formula, symmetry, functional, result
Sr(BF4)2, C2/m, r2SCAN, rigidity modulus 15.4 GPa; Young's modulus 41.9 GPa; ν 0.36; ρ 3.45 g/cm³; bulk modulus of elasticity 47.1 GPa; universal anisotropy index A^U 23
CaNiAs2, P4/nmm, r2SCAN, σ_abs/V for a small spherical nanoparticle in water at λ = 400–700 nm 26 μm²/μm³; σ_abs/V for a small spherical nanoparticle in water at λ = 700–1350 nm 4.2 μm²/μm³
BiTeSe, C2/m, r2SCAN shifted to the HSE06 gap with spin–orbit coupling, computed absorption edge offset above Eg 0.03 eV; photon energy hν at the 10 per micron onset of direct absorption 0.77 eV; coefficient of direct absorption for 589 nm light 31 per μm; η_max of an ideal 0.5 μm thick solar cell (direct transitions only) 15.6 %
TiTa2Si2, P4/mbm, r2SCAN, electronic density of states N(EF) with SO coupling 0.23 per eV per atom; cohesive energy including spin-orbit coupling 6.52 eV per atom